Simulation summary

AlN (space group #186), wurtzite structure, in shear on (11-22) along [11-2-3], other stresses relaxed
functional: DFT (r2SCAN)
remark: this method missed its lab check
theoretical strength in shear τth (first local maximum of the Cauchy stress): 13.8 GPa
normalized ideal shear strength τ_max/G: 0.098

reaction 1/2 Ni2Si(s) + SiH2I2(g) → NiSi(s) + 1/2 SiI4(g) + H2(g)
functional: rev-vdW-DF2
remark: not checked against measurements
electronic energy of reaction: -0.30 eV
Gibbs free energy change at 200 °C for gaseous reactants and products each at 1 bar: -0.46 eV
Gibbs free energy change at 300 °C for gaseous reactants and products each at 1 bar: -0.49 eV
Gibbs free energy change at 400 °C for gaseous reactants and products each at 1 bar: -0.52 eV

gaseous Rh(C2H4), name: (ethylene)rhodium
functional: ωB97M-V//ωB97X-D3(BJ)
contribution of rhodium 4d atomic orbitals to the molecular orbital that loses an electron on vertical ionization: 98 %
root-mean-square radius of the orbital emptied on vertical ionisation: 1.0 angstrom

monoclinic (P21/c) HfO2 with Al on 6.25% of the cation sites and compensating vacancies on 1.56% of the O sites, clamped to the polar phase's (001) plane at -1% biaxial strain, in its own lowest orientation, one quasi-random Hf30Al2O63 cell
functional: r²SCAN+rVV10
average Bader charge per Al atom: 2.59 e
average Bader charge per Hf atom: 2.71 e
average Bader charge per O atom: -1.38 e

amorphous InGaZnO4 of low density (4.75 g/cm³), O atom (bonded to 4 In; 3.17 Å from the defect) at interstitial H (charge +1; as a hydroxyl; nearest metals In at 2.7 Å, In at 2.8 Å, Zn at 2.9 Å, In at 3.2 Å and In at 3.6 Å)
functional: LAK on r²SCAN geometries
remark: such values missed their lab check; a learned potential made the glass; includes a lasting rearrangement of the glass
C_Q (e²qQ/h) of ¹⁷O: 2.02 MHz

hydroxylated bixbyite In2O3(111), with 3.4 bridging OH per nm², reaction O-H* + Hf(NMe2)4 → O-Hf(NMe2)3* + HNMe2 (first ligand exchange), 1.78 nm² cell
functional: transition-state theory on HSE06-D3(BJ)//r²SCAN+rVV10
remark: r2SCAN+rVV10 missed its lab check on barriers; a barrierless path may exist; a lower path may exist; the products lie above the transition state
log10[k(100 °C)/s⁻¹], starting from the adsorbed state: 11.4
log10[k(200 °C)/s⁻¹], starting from the adsorbed state: 11.7
log10[k(300 °C)/s⁻¹], starting from the adsorbed state: 11.9
log10[k(400 °C)/s⁻¹], starting from the adsorbed state: 12.1

the second transition state in the aqueous cleavage of the Si-C bond of Si(OH)3-CH2OH (a cluster model of a low-k film, as made or after a plasma) by HF, 3 further explicit waters, etchant at 1 mol/L, associative path; at this point: Si-C breaks and 4 H transfers
functional: B3LYP-D4/C-PCM
length of the Si–C bond to the leaving group: 2.094 angstrom
magnitude of the imaginary wavenumber: 1326 cm^-1

interstitial Li in borosilicate glass at 4 B : 15 Si, charge 0, mean over cells' lowest sites
functional: r²SCAN+rVV10 on r²SCAN geometries
remark: not checked against measurements; the glass is a bond-switching model; charge or spin leaves the guest in some cells
solution energy referenced to bulk Li: 0.45 eV
solution energy relative to a free Li atom: -1.17 eV

two-atom system of uncharged Ag and Au in free space, lowest electronic state found, spin-unrestricted
functional: scalar-relativistic r²SCAN
⟨S**2⟩ at r = 0.9 Å: 0.00
⟨S**2⟩ at r = 1 Å: 2.44
⟨S**2⟩ at r = 1.1 Å: 6.01
⟨S**2⟩ at r = 1.2 Å: 2.32
⟨S**2⟩ at r = 1.3 Å: 0.00
⟨S**2⟩ at r = 1.4 Å: 0.00

dissociation of gaseous Ru(NH2)3⁻ into Ru(NH2)2⁻ and NH2
functional: ωB97M-V//ωB97X-D3(BJ)
remark: not checked against measurements; a structure keeps a stray imaginary mode
dissociation energy at 0 K: 2.73 eV

tetragonal (P42/nmc) ZrO2 with Gd on 6.25% of the cation sites and compensating vacancies on 1.56% of the O sites, clamped to the polar phase's (001) plane at -2% biaxial strain, in its own lowest orientation, one quasi-random Zr30Gd2O63 cell
functional: DFT (r2SCAN)
remark: not checked against measurements
shortest edge length of the pseudo-cubic unit cell: 4.997 angstrom
intermediate edge length of the pseudocubic cell: 5.160 angstrom
longest edge of the pseudocubic cell: 5.186 angstrom

amorphous oxide with a metal composition of In:Ga:Zn = 2:1:1, In atom (with a share of the trapped electrons; neighbours O at 2.09, 2.13, 2.21 and 2.22 Å; nearest metal In at 2.84 Å; 2.54 Å from the defect) at interstitial H (charge -1; as a hydroxyl; nearest metals Ga at 2.4 Å, In at 2.5 Å, In at 2.6 Å, Zn at 2.7 Å and In at 3.0 Å)
functional: DFT (r2SCAN)
remark: a learned potential made the glass; it may ionize in a larger cell; metals trap two of the electrons, and in HSE06 such forms are almost never as stable as charge +1
additional s electron count in the atom's sphere compared with its defect-free value: 0.05

Al3Ir (space group #194), Ir on Al's site paired with one Al vacancy
functional: RPBE
remark: the same calculation in r2SCAN missed its lab check on diffusion in compounds; a lower path may exist; a lower form of the defect may exist; the crystal distorts easily, so it may depend on the cell
migration barrier in the basal plane: 0.94 eV
basal-plane migration barrier relative to the lowest metastable state on the path: 0.50 eV
migration barrier along c: 2.14 eV

fifth transition state in the aqueous cleavage of the Si-N bond of Si(NH2)3-NHSiH3 (a cluster model of silicon nitride) by water (helped by ethylenediamine), 3 further explicit waters, etchant at 1 mol/L, associative path; at this point: H transfer
functional: ωB97M-V/SMD//B3LYP-D4
Wiberg bond order between the central Si and the leaving N: 0.44
IAO-derived charge of the silicon center: 1.71 e
IAO-derived partial atomic charge on the N being displaced: -0.95 e

V_S near the interface of amorphous HfO2 deposited on monolayer MoS2, 1.5 Å into the monolayer MoS2 from interface 1, total charge +1, reaction: H in the S vacancy → the vacancy + H on a nearby anion
functional: HISS
remark: one path at one site in one model; not checked against measurements
Ea (forward): 1.58 eV

(Al + Ta)-doped rutile TiO2 (8-f.u. cell, Ti sites substituted with 1 Al and 1 Ta), lowest arrangement found, (001) film at 0% biaxial strain, space group Cm, the ideal rutile cell's axes a ≤ b
functional: r²SCAN+rVV10
remark: not checked against measurements
lattice parameter a: 4.580 angstrom
b lattice parameter: 4.580 angstrom
lattice parameter c: 2.957 angstrom
V per formula unit: 31.02 Å³
greatest deviation of any interaxial angle from 90°: 0.3 °

Ru (space group #194), adsorbed atomic O on the (0001) surface, unreconstructed, with the B step (close-packed, with a triangular microfacet), on the vicinal (01-19) surface with terraces 10.5 Å wide on average, between A and B steps in turn, one O per 8.1 Å of step, with O at the step, in an fcc hollow, bonded to 2 Ru of the step's edge and 1 Ru of the terrace
functional: DFT-PBEsol
remark: not checked against measurements; on a coarse k-mesh; may be a saddle
relative energy ΔE with respect to the preferred site at the step: 0.22 eV

dissociation of adsorbed BH2OC(CH3)(CHC(CH3)(O)) into adsorbed BHOC(CH3)(CHC(CH3)(O)) and an adsorbed H atom on the (111) surface of Cu
functional: rev-vdW-DF2
remark: not checked against measurements
reaction energy with each species adsorbed separately: 0.29 eV

gas-phase dissociative ionization e⁻ + AlMe2(OiPr) → AlMe2⁺ + OiPr + 2 e⁻
functional: PBE0-D3(BJ)//ωB97X-D3(BJ)
remark: not checked against measurements
thermodynamic threshold energy at 0 K: 11.00 eV

gas-phase dissociative ionization e⁻ + Si(OH)2(OMe)2 → Si(OH)(OMe)2 + OH⁺ + 2 e⁻
functional: CCSD(T)//ωB97X-D3(BJ)
remark: not checked against measurements
thermodynamic threshold energy at 0 K: 18.86 eV

COH(a) → CO(a) + H(a) on TiN(100)-N/Ti
functional: rev-vdW-DF2
remark: this method missed its lab check
Ea from the adsorbed reactant: 0.77 eV

two-atom system of uncharged I and Ir in free space, lowest electronic state found, relative to the separate atoms
functional: scalar-relativistic Hartree-Fock
remark: not checked against measurements
pair interaction energy at an interatomic distance of 0.9 Å: 523.5 eV
pair interaction energy at an interatomic distance of 1 Å: 333.5 eV
pair interaction energy at an interatomic distance of 1.1 Å: 215.5 eV

aqueous half-reaction [Fe(NH3)(H2O)5]³⁺ + e⁻ ⇌ [Fe(NH3)(H2O)5]²⁺
functional: PBE0-D3(BJ)/SMD//B3LYP-D4 with no outer waters and a literature proton hydration energy
remark: the same calculation in ωB97M-V/SMD missed its lab check; the method's mean absolute error on like measurements is 0.38 V
E°_red (vs. SHE): 1.51 V

gas-phase dissociation AlCl2(NEtMe) → AlCl(NEtMe) + Cl
functional: CCSD(T)//ωB97X-D3(BJ)
remark: not checked against measurements
dissociation energy at 0 K: 5.12 eV